DFT results

With PBEsol, we obtain for monoclinic BaPbCu4O6 in C2/m (remark: doubtful: the cell and its end members may not have kept one structure) an energy relative to the composition-weighted average of BaCu2O3 and PbCu2O3 in their Cmmm forms of -0.918 meV atom⁻¹.